Relaxed structures from a DFT study of Co on Al's site in InAl7N8 (Cm)

They can include metastable forms and reference structures, such as a clean host or a free molecule. Learned potentials proposed many of the starting structures, and made any amorphous part.

A periodic cell (Al27CoIn4N32, charge +1, net moment 5 μB), relaxed in DD-RSH-CAM with forces of up to 0.12 eV/Å left:
64
Lattice="-5.0701 6.3149 5.4776 5.0701 6.3149 -5.4776 -5.1002 6.3149 -5.4806" pbc="T T T"
Al -0.032 11.011 -8.212
N -0.735 9.472 -7.434
Al -2.624 9.475 -7.313
Al -2.545 12.625 -7.303
N -0.6 12.626 -7.286
Al -2.665 15.781 -7.309
N -2.981 6.318 -5.474
Al -5.107 9.505 -5.458
N -3.168 9.478 -5.454
In -0.001 9.478 -5.486
N 2.111 9.467 -5.465
N -2.981 12.631 -5.475
N -3.161 15.788 -5.456
Al -0.036 6.316 -5.441
N 1.923 6.318 -5.445
Al -0.028 12.629 -5.41
Al -5.12 15.786 -5.435
Al -2.541 7.897 -4.559
N -0.673 7.788 -4.47
Al 2.5 7.895 -4.515
N -5.753 8.015 -4.46
N -5.751 10.948 -4.472
Al -2.544 11.06 -4.526
N -0.669 11.159 -4.463
Al -2.552 14.205 -4.52
N -5.754 14.321 -4.466
N -5.758 17.259 -4.467
N -3.193 4.716 -2.713
Al -0.029 4.757 -2.728
N 1.888 4.757 -2.712
Co -5.113 7.895 -2.721
N -3.194 7.92 -2.719
Al -0.035 7.877 -2.726
N 1.885 7.871 -2.71
N -3.184 11.039 -2.713
Al -5.088 11.063 -2.746
Al -0.021 11.073 -2.724
Al -5.106 14.228 -2.725
N -3.19 14.228 -2.713
N -0.732 6.318 -1.962
N -5.804 9.477 -1.967
N -0.717 12.636 -1.952
Al -2.504 3.152 -1.823
N -0.583 3.159 -1.814
Al -2.611 6.287 -1.811
Al -2.49 9.505 -1.811
N -0.581 9.475 -1.812
Al -7.587 12.632 -1.832
N -5.667 12.625 -1.815
Al -2.608 12.641 -1.824
N -3.152 6.314 0.031
In 0.008 6.326 -0.007
In -5.062 9.469 0.02
N -2.963 9.475 0.006
In -10.15 12.61 -0.015
Al -2.531 4.73 0.959
N -5.743 7.785 1.013
Al -2.53 7.898 0.959
Al -7.621 11.054 0.953
Al -2.536 11.052 0.961
N -5.744 11.161 1.002
N -3.171 4.751 2.768
Al -5.088 7.878 2.757
N -3.173 7.877 2.765

A periodic cell (Al27CoIn4N32, net moment 4 μB), relaxed in DD-RSH-CAM with forces of up to 0.14 eV/Å left:
64
Lattice="-5.0701 6.3149 5.4776 5.0701 6.3149 -5.4776 -5.1002 6.3149 -5.4806" pbc="T T T"
Al -0.037 11.021 -8.198
N -0.737 9.464 -7.439
Al -2.624 9.471 -7.309
Al -2.52 12.621 -7.298
N -0.601 12.58 -7.258
Al -2.647 15.796 -7.302
N -2.981 6.318 -5.473
N 1.916 6.313 -5.453
Al -5.118 9.485 -5.453
N -3.164 9.473 -5.451
In -0.01 9.48 -5.489
N 2.097 9.48 -5.471
In -5.089 12.639 -5.484
N -2.983 12.631 -5.467
Al -0.036 6.313 -5.444
Al -0.034 12.62 -5.423
Al -5.123 15.792 -5.433
N -3.172 15.789 -5.444
N -0.657 7.785 -4.474
Al -2.534 7.889 -4.526
Al 2.519 7.899 -4.527
N -5.78 8.024 -4.507
N -5.751 10.947 -4.472
Al -2.549 11.055 -4.519
N -0.675 11.156 -4.455
Al -2.55 14.207 -4.521
N -5.758 14.322 -4.468
N -5.757 17.264 -4.465
N -3.189 4.718 -2.713
Al -0.02 4.754 -2.731
N 1.894 4.751 -2.713
Co -5.115 7.91 -2.719
N -3.139 7.905 -2.712
Al -0.026 7.873 -2.725
N 1.897 7.875 -2.709
Al -5.108 11.049 -2.728
N -3.191 11.032 -2.71
Al -0.024 11.073 -2.719
Al -5.107 14.228 -2.726
N -3.189 14.227 -2.712
N -0.708 6.309 -1.957
N -5.837 9.517 -1.956
N -0.72 12.635 -1.957
Al -2.504 3.159 -1.824
N -0.584 3.164 -1.823
Al -2.596 6.308 -1.825
Al -2.49 9.472 -1.823
N -0.571 9.476 -1.808
Al -7.59 12.632 -1.829
N -5.67 12.639 -1.819
Al -2.608 12.631 -1.827
N -3.148 6.315 0.029
In -5.077 9.476 -0.01
N -2.967 9.475 0.003
In -10.161 12.635 -0.009
Al -2.532 4.736 0.958
N -5.74 7.786 1.008
Al -2.536 7.899 0.955
Al -2.538 11.05 0.956
Al -7.619 11.056 0.955
N -5.741 11.161 1.006
N -3.183 4.76 2.763
Al -5.093 7.88 2.753
N -3.177 7.877 2.764

A periodic cell (Al27CoIn4N32, charge -1, net moment 3 μB), relaxed in DD-RSH-CAM:
64
Lattice="-5.0701 6.3149 5.4776 5.0701 6.3149 -5.4776 -5.1002 6.3149 -5.4806" pbc="T T T"
Al -0.043 11.024 -8.188
N -0.737 9.449 -7.447
Al -2.621 9.473 -7.311
Al -2.506 12.617 -7.292
Al -2.64 15.803 -7.302
N -0.635 12.496 -7.21
In -5.09 6.322 -5.48
N -2.974 6.318 -5.476
N 1.909 6.307 -5.455
N -3.163 9.475 -5.458
In -0.018 9.486 -5.495
N 2.082 9.49 -5.48
In -5.091 12.634 -5.48
N -2.992 12.633 -5.456
Al -0.036 6.314 -5.45
Al -0.044 12.605 -5.432
Al -5.121 15.796 -5.43
N -3.177 15.787 -5.435
N -5.809 8.017 -4.589
N -0.644 7.786 -4.485
Al -2.528 7.893 -4.512
Al 2.526 7.905 -4.531
N -5.758 10.948 -4.474
Al -2.557 11.052 -4.515
Al -2.547 14.207 -4.521
N -5.761 14.322 -4.47
N -5.757 17.261 -4.463
N -0.684 11.146 -4.441
N -3.186 4.721 -2.713
N 1.89 4.747 -2.717
Al -0.017 4.754 -2.736
Co -5.1 7.906 -2.714
N -3.033 7.915 -2.712
Al -0.032 7.876 -2.726
N 1.892 7.873 -2.706
Al -5.118 11.042 -2.721
N -3.194 11.037 -2.707
Al -0.024 11.071 -2.714
Al -5.104 14.226 -2.731
N -3.186 14.227 -2.71
N -0.693 6.302 -1.953
N -0.719 12.629 -1.962
N -5.87 9.591 -1.909
Al -2.501 3.164 -1.826
N -0.583 3.168 -1.836
Al -2.591 6.326 -1.834
Al -2.486 9.467 -1.828
N -0.561 9.483 -1.797
Al -7.587 12.633 -1.829
Al -2.605 12.629 -1.823
N -5.668 12.652 -1.825
Al -0.028 3.158 0.028
N -3.147 6.318 0.029
In -5.081 9.475 -0.018
N -2.966 9.476 0.007
Al -2.538 4.736 0.956
N -5.739 7.78 1.007
Al -2.541 7.9 0.953
Al -2.535 11.05 0.956
Al -7.618 11.058 0.955
N -5.742 11.169 1.01
N -3.19 4.772 2.759
Al -5.098 7.877 2.751
N -3.181 7.879 2.764

A periodic cell (Al27CoIn4N32, charge -2, net moment 2 μB), relaxed in DD-RSH-CAM with forces of up to 0.12 eV/Å left:
64
Lattice="-5.0701 6.3149 5.4776 5.0701 6.3149 -5.4776 -5.1002 6.3149 -5.4806" pbc="T T T"
Al -0.043 11.011 -8.195
N -0.739 9.441 -7.445
Al -2.624 9.473 -7.315
Al -2.52 12.607 -7.296
Al -2.683 15.818 -7.31
N -0.673 12.438 -7.227
N -3.153 9.481 -5.46
In -0.022 9.503 -5.489
N 2.083 9.488 -5.471
N -3.012 12.639 -5.46
In -5.071 6.349 -5.426
N 1.92 6.315 -5.447
Al -5.123 9.469 -5.429
N -3.207 15.781 -5.438
N -0.629 7.776 -4.509
Al -2.511 7.89 -4.532
Al 2.551 7.911 -4.512
N -5.783 8.032 -4.523
N -5.748 10.964 -4.492
Al -2.544 11.069 -4.522
N -0.674 11.176 -4.454
Al -2.574 14.209 -4.505
N -5.751 14.313 -4.471
N -5.745 17.265 -4.462
Al -0.02 4.728 -2.764
N -3.178 4.719 -2.722
N 1.882 4.739 -2.722
N -2.988 7.914 -2.743
Al -0.042 7.868 -2.745
N 1.879 7.867 -2.706
N -3.194 11.04 -2.71
Al -5.127 11.066 -2.737
Al -0.041 11.095 -2.718
Al -5.107 14.224 -2.728
N -3.201 14.23 -2.688
Co -5.084 7.934 -2.535
N -0.694 6.286 -1.985
N -5.959 9.685 -1.953
N -0.719 12.628 -1.909
Al -2.501 3.168 -1.816
N -0.586 3.168 -1.812
Al -2.591 6.333 -1.843
Al -2.49 9.457 -1.826
N -0.558 9.483 -1.817
Al -7.591 12.628 -1.833
Al -2.603 12.628 -1.813
N -5.673 12.664 -1.831
In -5.045 9.337 -0.126
N -3.116 6.308 0.029
In -0.006 6.324 -0.031
Al -5.109 6.378 0.001
N -2.9 9.499 0.02
Al -0.043 9.483 0.044
N -8.026 12.618 0.002
Al -5.098 12.597 0.022
Al -2.531 7.904 0.943
Al -7.585 11.027 0.939
Al -2.531 4.737 0.96
N -5.706 11.094 0.966
Al -2.526 11.057 0.959
N -5.801 7.774 1.088
N -3.222 4.791 2.746
Al -5.112 7.873 2.78
N -3.186 7.878 2.76

A periodic cell (Al27CoIn4N32, charge +4), relaxed in DD-RSH-CAM with forces of up to 0.11 eV/Å left:
64
Lattice="-5.0701 6.3149 5.4776 5.0701 6.3149 -5.4776 -5.1002 6.3149 -5.4806" pbc="T T T"
Al -0.018 11.001 -8.238
N -0.736 9.49 -7.419
N -0.584 12.727 -7.358
Al -2.639 9.484 -7.301
Al -2.58 12.646 -7.325
Al -2.693 15.762 -7.313
N -2.996 6.311 -5.46
In -0.015 9.472 -5.477
N -2.976 12.638 -5.482
N -3.169 15.792 -5.466
Al -0.038 6.315 -5.449
N 1.918 6.321 -5.439
N 2.118 9.445 -5.445
Al -5.1 9.519 -5.447
N -3.185 9.487 -5.449
Al -2.598 7.91 -4.564
N -0.719 7.778 -4.459
Al 2.475 7.876 -4.487
N -5.771 10.954 -4.466
Al -2.557 11.057 -4.525
N -0.673 11.174 -4.484
Al -2.586 14.225 -4.516
N -5.755 14.329 -4.468
N -5.772 17.24 -4.477
N -5.716 7.996 -4.346
Al -5.08 11.056 -2.755
N -3.196 4.7 -2.712
Al -0.041 4.756 -2.717
N 1.884 4.76 -2.704
Co -5.122 7.915 -2.719
N -3.324 7.906 -2.715
Al -0.05 7.872 -2.72
N 1.857 7.871 -2.71
N -3.186 11.04 -2.716
Al -0.035 11.067 -2.725
Al -5.122 14.226 -2.712
N -3.2 14.217 -2.712
N -0.765 6.324 -1.963
N -5.762 9.372 -2.001
N -0.719 12.638 -1.939
Al -2.522 3.139 -1.818
N -0.589 3.15 -1.788
Al -2.642 6.265 -1.802
Al -2.521 9.515 -1.812
N -0.617 9.466 -1.832
Al -7.61 12.614 -1.83
N -5.676 12.605 -1.808
Al -2.623 12.638 -1.819
N -3.17 6.31 0.031
In -0.017 6.322 -0.022
In -5.078 9.471 0.019
N -2.972 9.459 0.015
Al -0.023 9.469 0.005
In -0.001 12.604 -0.01
Al -5.087 6.339 0.061
Al -2.557 4.738 0.972
N -5.755 7.79 1.029
Al -2.548 7.876 0.966
Al -7.628 11.043 0.959
Al -2.565 11.058 0.97
N -5.744 11.156 1.002
N -3.175 4.735 2.773
Al -5.093 7.883 2.776
N -3.163 7.875 2.77

A periodic cell (Al27CoIn4N32, charge +4, net moment 2 μB), relaxed in DD-RSH-CAM with forces of up to 0.21 eV/Å left:
64
Lattice="-5.0701 6.3149 5.4776 5.0701 6.3149 -5.4776 -5.1002 6.3149 -5.4806" pbc="T T T"
In -0.024 12.614 -10.943
Al -0.026 10.971 -8.223
N -0.761 9.457 -7.439
Al -2.654 9.472 -7.32
Al -2.562 12.613 -7.304
N -0.584 12.574 -7.274
Al -2.692 15.779 -7.317
N -3.008 6.316 -5.469
Al -0.035 6.313 -5.451
In -0.002 9.449 -5.529
N -3.181 9.488 -5.457
N 2.084 9.489 -5.457
N -3.013 12.635 -5.469
Al -5.077 15.807 -5.491
N -3.154 15.778 -5.459
N 1.916 6.327 -5.436
Al -2.563 7.904 -4.603
N -0.695 7.818 -4.464
Al 2.461 7.904 -4.506
N -5.76 10.988 -4.467
Al -2.629 11.05 -4.508
Al -2.563 14.198 -4.508
N -5.772 17.219 -4.471
N -5.774 8.078 -4.445
N -0.714 11.207 -4.415
N -5.79 14.364 -4.429
N -3.201 4.694 -2.722
Al -0.033 4.742 -2.742
N 1.877 4.759 -2.708
Co -5.2 7.83 -2.681
N -3.125 7.904 -2.717
Al -0.031 7.89 -2.73
N 1.884 7.866 -2.703
N -3.198 11.039 -2.7
Al -5.086 11.091 -2.741
Al -0.005 11.077 -2.657
Al -5.086 14.202 -2.667
N -3.197 14.222 -2.707
N -0.764 6.339 -1.985
N -5.819 9.486 -2.007
N -0.731 12.635 -1.926
Al -2.508 3.147 -1.828
N -0.595 3.163 -1.818
Al -2.633 6.224 -1.796
Al -2.493 9.535 -1.784
N -0.588 9.472 -1.816
Al -7.605 12.632 -1.824
N -5.684 12.624 -1.804
Al -2.62 12.642 -1.812
In 0.001 6.302 -0.072
Al -0.007 3.218 -0.003
Al -5.056 6.319 0.019
N -3.152 6.303 0.032
In -5.085 9.449 0.017
N -2.995 9.465 0.017
Al -7.633 11.053 0.949
Al -2.543 4.737 0.979
N -5.747 7.731 1.017
Al -2.613 7.887 0.969
Al -2.56 11.049 0.966
N -5.755 11.159 0.99
N -3.182 4.751 2.774
Al -5.096 7.87 2.778
N -3.192 7.871 2.77

A periodic cell (Al27CoIn4N32, charge -4), relaxed in DD-RSH-CAM with forces of up to 0.10 eV/Å left:
64
Lattice="-5.0701 6.3149 5.4776 5.0701 6.3149 -5.4776 -5.1002 6.3149 -5.4806" pbc="T T T"
Al -0.037 11.126 -8.267
N -0.71 9.454 -7.481
Al -2.359 12.685 -7.47
Al -2.582 9.5 -7.323
Al -2.643 15.798 -7.315
N -0.55 12.355 -6.991
N -3.12 9.512 -5.476
In -0.01 9.508 -5.514
N 2.08 9.474 -5.455
Al -5.072 9.551 -5.494
N -2.956 12.65 -5.493
Al -5.104 15.718 -5.473
N -3.165 15.762 -5.436
In -5.094 6.308 -5.283
Al 0.003 12.588 -5.322
N -5.766 8.168 -4.699
N -0.678 7.789 -4.532
Al -2.572 7.885 -4.512
N -5.733 10.997 -4.499
Al -2.527 11.084 -4.532
Al -2.521 14.191 -4.525
N -5.742 14.269 -4.487
N -5.764 17.086 -4.532
Al 2.636 7.811 -4.397
N -0.669 11.125 -4.363
Co -5.446 7.305 -3.004
Al -0.02 4.76 -2.769
Al -0.128 7.89 -2.751
N -3.151 4.687 -2.733
N 1.871 4.73 -2.717
N -3.02 7.92 -2.721
N 1.736 7.965 -2.676
Al -5.117 11.012 -2.741
N -3.188 11.051 -2.72
Al -5.089 14.226 -2.748
N -3.166 14.221 -2.709
Al -0.028 11.069 -2.647
N -0.743 6.287 -1.979
N -0.575 3.196 -1.853
Al -2.67 6.329 -1.852
N -5.909 9.604 -1.942
N -0.694 12.629 -1.873
N -5.666 12.654 -1.852
Al -2.494 3.163 -1.796
Al -2.538 9.455 -1.827
N -0.613 9.478 -1.796
Al -7.584 12.629 -1.826
Al -2.587 12.628 -1.8
In 0.06 6.322 -0.073
In -5.091 9.406 -0.101
N -2.992 9.469 0.018
N -8.026 12.61 -0.015
Al -5.116 12.622 0.004
N -3.193 12.616 0.001
N -3.116 6.317 0.07
Al -7.597 11.041 0.943
Al -2.512 4.718 0.957
Al -2.52 7.903 0.956
N -5.723 11.133 0.971
Al -2.498 11.091 0.979
N -5.716 7.78 1.072
N -3.196 4.787 2.76
Al -5.085 7.876 2.817
N -3.163 7.887 2.777

A periodic cell (Al27CoIn4N32, charge -4, net moment 2 μB), relaxed in DD-RSH-CAM with forces of up to 0.11 eV/Å left:
64
Lattice="-5.0701 6.3149 5.4776 5.0701 6.3149 -5.4776 -5.1002 6.3149 -5.4806" pbc="T T T"
Al -0.009 11.079 -8.233
Al -2.397 12.621 -7.571
N -0.723 9.44 -7.464
Al -2.61 9.457 -7.312
Al -2.632 15.798 -7.312
N -0.568 12.411 -7.082
N -3.144 9.471 -5.46
In -0.007 9.481 -5.498
N 2.07 9.466 -5.466
In -5.025 12.63 -5.548
N -2.944 12.628 -5.506
Al -5.1 15.737 -5.461
Al -0.021 12.582 -5.367
N -3.154 15.768 -5.445
In -5.084 6.339 -5.254
N -5.829 8.169 -4.686
Al -2.519 14.182 -4.555
N -0.687 7.781 -4.505
Al -2.571 7.867 -4.496
N -5.738 10.983 -4.509
Al -2.533 11.063 -4.546
N -5.744 14.272 -4.499
N -5.719 17.113 -4.492
Al 2.6 7.676 -4.397
N -0.67 11.123 -4.383
Co -5.098 7.701 -2.862
Al -0.052 4.73 -2.756
Al -5.118 11.014 -2.751
Al -5.1 14.215 -2.758
N -3.146 4.681 -2.709
N 1.803 4.65 -2.665
N -3 7.943 -2.675
Al -0.102 7.892 -2.736
N 1.757 7.972 -2.65
N -3.194 11.033 -2.744
Al -0.027 11.077 -2.657
N -3.179 14.211 -2.747
N -0.733 6.288 -1.973
N -0.612 3.162 -1.86
N -5.857 9.543 -1.943
Al -7.597 12.617 -1.854
N -5.697 12.635 -1.884
N -0.703 12.624 -1.869
Al -2.514 3.129 -1.795
Al -2.636 6.321 -1.832
Al -2.505 9.495 -1.786
N -0.597 9.491 -1.79
Al -2.608 12.619 -1.833
In -5.056 9.454 -0.05
N -3.292 12.613 -0.099
Al -0.004 3.217 -0.033
N -2.958 9.518 0.047
N -7.999 12.611 -0.041
Al -5.168 12.617 -0.019
N -3.13 6.318 0.059
Al -2.522 4.702 0.941
Al -2.526 7.923 0.949
Al -7.626 11.044 0.946
N -5.715 7.777 1.042
N -5.759 11.144 0.984
Al -2.464 11.254 1.069
N -3.189 4.766 2.75
Al -5.098 7.858 2.798
N -3.177 7.863 2.765

A periodic cell (Al27CoIn4N32, charge -3, net moment 1 μB), relaxed in DD-RSH-CAM:
64
Lattice="-5.0701 6.3149 5.4776 5.0701 6.3149 -5.4776 -5.1002 6.3149 -5.4806" pbc="T T T"
Al -0.029 11.086 -8.241
N -0.729 9.462 -7.476
Al -2.61 9.488 -7.335
Al -2.554 12.605 -7.289
Al -2.662 15.804 -7.322
N -0.737 12.4 -7.166
N 1.891 6.315 -5.452
N -3.148 9.488 -5.474
In -0.05 9.541 -5.515
N 2.045 9.506 -5.483
N -3.039 12.646 -5.452
Al -5.128 9.488 -5.447
N -3.201 15.781 -5.443
In -5.025 6.367 -5.274
N -5.869 8.104 -4.575
N -0.615 7.792 -4.532
Al -2.504 7.884 -4.543
Al 2.501 7.923 -4.53
N -5.744 10.974 -4.499
Al -2.547 11.079 -4.52
Al -2.578 14.209 -4.5
N -5.76 14.317 -4.483
N -5.8 17.215 -4.481
N -0.679 11.196 -4.428
Al -0.035 4.726 -2.78
Al -0.067 7.878 -2.757
N -3.148 4.698 -2.73
N 1.859 4.743 -2.732
N 1.855 7.867 -2.711
N -2.921 7.963 -2.747
Al -5.116 11.049 -2.744
N -3.179 11.062 -2.71
Al -0.029 11.111 -2.694
Al -5.105 14.233 -2.739
N -3.197 14.23 -2.687
Co -5.039 7.795 -2.649
N -0.708 6.287 -2.003
N -5.937 9.643 -1.985
Al -2.621 6.347 -1.871
Al -7.574 12.627 -1.864
N -5.657 12.66 -1.864
Al -2.5 3.165 -1.814
N -0.584 3.175 -1.817
Al -2.473 9.489 -1.826
N -0.546 9.495 -1.816
Al -2.577 12.641 -1.793
N -0.685 12.63 -1.838
In -5.054 9.287 -0.154
N -3.114 6.301 0.027
In -0.028 6.33 -0.046
Al -5.115 6.39 0.011
N -2.928 9.5 0.003
Al -0.042 9.483 0.034
N -7.952 12.617 -0.046
Al -5.122 12.594 0
Al -2.543 7.911 0.928
Al -7.573 11.036 0.924
N -5.695 11.076 0.945
Al -2.553 11.055 0.946
Al -2.528 4.731 0.952
N -5.811 7.763 1.123
N -3.21 4.781 2.738
N -3.179 7.886 2.75
Al -5.106 7.865 2.814

A periodic cell (Al27CoIn4N32, charge +4, net moment 2 μB), relaxed in DD-RSH-CAM with forces of up to 0.15 eV/Å left:
64
Lattice="-5.0701 6.3149 5.4776 5.0701 6.3149 -5.4776 -5.1002 6.3149 -5.4806" pbc="T T T"
Al 0.002 10.957 -8.254
N -0.742 9.466 -7.432
Al -2.637 9.476 -7.317
N -0.628 12.533 -7.261
Al -2.592 12.631 -7.32
Al -2.692 15.784 -7.316
N -2.993 6.315 -5.472
Al -0.015 6.307 -5.459
Al -5.086 9.531 -5.475
N -3.164 9.487 -5.456
In 0.016 9.47 -5.508
N 2.11 9.473 -5.461
N -2.995 12.644 -5.475
Al -5.067 15.811 -5.496
N -3.149 15.782 -5.46
In -5.085 18.922 -5.483
N 1.921 6.317 -5.441
Al -2.554 7.899 -4.594
N -0.679 7.81 -4.47
Al 2.463 7.888 -4.507
N -5.787 8.039 -4.498
N -5.746 10.981 -4.465
Al -2.598 11.058 -4.513
Al -2.563 14.206 -4.51
N -5.761 17.216 -4.485
N -0.696 11.201 -4.444
N -5.775 14.369 -4.429
N -3.185 4.701 -2.723
Al -0.017 4.745 -2.734
N 1.89 4.757 -2.714
Co -5.118 7.92 -2.711
N -3.106 7.904 -2.719
Al -0.029 7.888 -2.729
N 1.883 7.875 -2.709
N -3.18 11.041 -2.704
Al -5.065 11.095 -2.748
Al -0.003 11.084 -2.686
Al -5.069 14.209 -2.67
N -3.183 14.226 -2.707
N -0.735 6.331 -1.974
N -5.836 9.54 -1.946
N -0.719 12.636 -1.942
Al -2.492 3.149 -1.825
N -0.579 3.162 -1.811
Al -2.603 6.246 -1.811
Al -2.485 9.53 -1.791
N -0.576 9.477 -1.821
Al -7.598 12.629 -1.825
N -5.672 12.629 -1.806
Al -2.601 12.64 -1.816
In 0.016 6.296 -0.059
Al -5.028 6.325 0.042
N -3.134 6.302 0.026
In -5.067 9.47 0.023
N -2.979 9.458 0.014
Al -7.624 11.058 0.947
Al -2.526 4.727 0.975
N -5.741 7.745 1.025
Al -2.593 7.887 0.969
Al -2.548 11.042 0.96
N -5.747 11.165 1.006
N -3.174 4.753 2.766
Al -5.075 7.875 2.786
N -3.173 7.874 2.769

A periodic cell (Al27CoIn4N32, charge +4), relaxed in DD-RSH-CAM with forces of up to 0.24 eV/Å left:
64
Lattice="-5.0701 6.3149 5.4776 5.0701 6.3149 -5.4776 -5.1002 6.3149 -5.4806" pbc="T T T"
Al -0.014 10.972 -8.22
N -0.746 9.454 -7.437
Al -2.637 9.474 -7.322
Al -2.554 12.615 -7.303
N -0.575 12.573 -7.271
Al -2.673 15.784 -7.319
N -2.999 6.319 -5.476
Al -0.012 6.318 -5.467
Al -5.093 9.53 -5.484
N -3.167 9.49 -5.461
In 0.009 9.462 -5.519
N 2.096 9.486 -5.456
N -2.997 12.642 -5.468
Al -5.068 15.813 -5.488
N -3.143 15.786 -5.462
In -5.086 18.922 -5.483
N 1.93 6.324 -5.442
Al -2.558 7.905 -4.607
N -0.685 7.809 -4.466
Al 2.473 7.904 -4.512
N -5.76 8.07 -4.454
N -5.746 10.986 -4.472
Al -2.604 11.055 -4.512
Al -2.552 14.207 -4.513
N -5.758 17.232 -4.471
N -0.696 11.2 -4.422
N -5.775 14.37 -4.43
N -3.19 4.698 -2.722
Al -0.018 4.741 -2.732
N 1.888 4.759 -2.71
Co -5.188 7.835 -2.69
N -3.108 7.905 -2.717
Al -0.017 7.889 -2.728
N 1.897 7.867 -2.706
N -3.182 11.042 -2.705
Al -5.071 11.081 -2.745
Al 0.011 11.071 -2.674
Al -5.071 14.202 -2.671
N -3.182 14.224 -2.713
N -0.747 6.336 -1.981
N -5.805 9.492 -1.998
N -0.719 12.638 -1.943
Al -2.504 3.149 -1.825
N -0.587 3.164 -1.816
Al -2.622 6.231 -1.795
Al -2.481 9.541 -1.785
N -0.575 9.473 -1.817
Al -7.593 12.633 -1.832
N -5.67 12.621 -1.81
Al -2.607 12.644 -1.819
In 0.015 6.304 -0.06
Al -5.049 6.319 0.026
N -3.142 6.308 0.033
In -5.071 9.459 0
N -2.982 9.47 0.017
Al -7.634 11.058 0.95
Al -2.53 4.739 0.973
N -5.735 7.754 1.016
Al -2.594 7.89 0.969
Al -2.545 11.051 0.967
N -5.747 11.172 0.994
N -3.166 4.75 2.769
Al -5.079 7.88 2.773
N -3.178 7.875 2.768

A periodic cell (Al27CoIn4N32, charge +2, net moment 4 μB), relaxed in DD-RSH-CAM with forces of up to 0.11 eV/Å left:
64
Lattice="-5.0701 6.3149 5.4776 5.0701 6.3149 -5.4776 -5.1002 6.3149 -5.4806" pbc="T T T"
Al -0.03 11.003 -8.216
N -0.733 9.47 -7.432
Al -2.544 12.625 -7.366
Al -2.621 9.47 -7.311
N -0.614 12.625 -7.282
Al -2.669 15.786 -7.306
N -2.986 6.318 -5.475
Al -5.101 9.49 -5.465
N -3.167 9.468 -5.452
In -0.006 9.477 -5.486
N 2.112 9.478 -5.46
N -2.936 12.632 -5.462
N -3.165 15.797 -5.453
Al -0.037 6.315 -5.441
N 1.922 6.32 -5.448
Al -0.021 12.629 -5.417
Al -5.118 15.804 -5.444
Al -2.534 7.887 -4.562
N -0.668 7.789 -4.47
Al 2.498 7.896 -4.523
N -5.757 8.019 -4.457
N -5.728 10.94 -4.471
Al -2.554 10.995 -4.491
N -0.685 11.166 -4.472
N -5.727 14.328 -4.465
Al -2.562 14.27 -4.485
N -5.758 17.264 -4.468
N -3.188 4.721 -2.715
Al -0.019 4.744 -2.738
N 1.894 4.751 -2.716
Co -5.104 7.895 -2.721
N -3.186 7.916 -2.719
Al -0.026 7.887 -2.734
N 1.889 7.877 -2.712
N -3.183 11.031 -2.703
Al -5.082 11.063 -2.731
Al -0.028 11.079 -2.718
Al -5.1 14.227 -2.707
N -3.189 14.236 -2.702
N -0.71 6.316 -1.97
N -5.808 9.479 -1.971
N -0.719 12.638 -1.947
Al -2.501 3.162 -1.817
N -0.582 3.159 -1.814
Al -2.615 6.287 -1.822
Al -2.488 9.497 -1.803
N -0.58 9.475 -1.815
Al -7.591 12.632 -1.828
N -5.668 12.624 -1.819
Al -2.605 12.64 -1.82
N -3.141 6.315 0.029
In -0.099 6.326 -0.01
In -5.068 9.466 0.012
N -2.965 9.466 0.013
In -10.151 12.613 -0.013
Al -7.614 11.064 0.949
Al -2.54 4.728 0.966
N -5.758 7.779 1.003
Al -2.536 7.902 0.968
Al -2.534 11.052 0.952
N -5.738 11.155 1
N -3.171 4.751 2.761
Al -5.094 7.874 2.76
N -3.173 7.878 2.759

A periodic cell (Al27CoIn4N32, charge +1, net moment 1 μB), relaxed in DD-RSH-CAM with forces of up to 0.16 eV/Å left:
64
Lattice="-5.0701 6.3149 5.4776 5.0701 6.3149 -5.4776 -5.1002 6.3149 -5.4806" pbc="T T T"
Al -0.043 11.002 -8.197
N -0.738 9.447 -7.44
Al -2.622 9.472 -7.325
Al -2.518 12.6 -7.293
Al -2.691 15.794 -7.32
N -0.608 12.521 -7.226
In -5.084 6.315 -5.474
N -2.984 6.319 -5.482
Al -0.035 6.316 -5.457
N 1.922 6.325 -5.452
N -3.164 9.483 -5.466
In -0.01 9.493 -5.495
N 2.096 9.477 -5.475
N -2.992 12.634 -5.473
N -3.165 15.79 -5.461
Al -0.041 12.606 -5.416
Al -5.124 15.797 -5.431
Al -2.526 7.904 -4.601
N -0.662 7.793 -4.483
Al 2.488 7.909 -4.52
N -5.776 8.059 -4.516
N -5.749 10.97 -4.493
Al -2.547 11.064 -4.528
Al -2.552 14.205 -4.526
N -5.758 14.327 -4.477
N -5.759 17.272 -4.466
N -0.678 11.15 -4.442
Al -5.088 11.082 -2.768
N -3.192 4.71 -2.724
Al -0.03 4.754 -2.748
N 1.882 4.75 -2.72
Co -5.154 7.86 -2.691
N -3.059 7.914 -2.73
Al -0.03 7.878 -2.735
N 1.897 7.865 -2.706
N -3.185 11.043 -2.714
Al -0.022 11.082 -2.718
Al -5.106 14.225 -2.736
N -3.19 14.228 -2.718
N -0.737 6.32 -1.978
N -5.84 9.551 -1.973
N -0.717 12.646 -1.941
Al -2.507 3.152 -1.832
N -0.586 3.167 -1.829
Al -2.616 6.254 -1.799
Al -2.473 9.535 -1.801
N -0.571 9.479 -1.811
Al -7.592 12.634 -1.841
N -5.671 12.631 -1.826
Al -2.607 12.648 -1.828
Al -0.006 3.21 0.006
N -3.154 6.312 0.03
In 0.007 6.343 -0.026
In -5.068 9.456 -0.007
N -2.971 9.482 0.001
Al -7.62 11.052 0.944
Al -2.53 4.735 0.952
N -5.743 7.783 1.002
Al -2.533 7.899 0.952
Al -2.539 11.06 0.959
N -5.741 11.157 0.98
Al -5.091 7.882 2.747
N -3.181 4.762 2.757
N -3.179 7.877 2.755
